[r2SCAN+rVV10//rev-vdW-DF2] decomposition of adsorbed SiCl2OC(CH3)(CHC(CH3)(O)) to adsorbed acetylacetonate and adsorbed SiCl2 on the silicon-terminated (011) surface of PtSi (indexed with b < a < c), acac: acetylacetonate (remark: the same calculation in rev-vdW-DF2 missed its lab check; the barrier may be far too high, as the path may not begin at the reactant's lowest pose): activation energy from the adsorbed reactant = 1.89 eV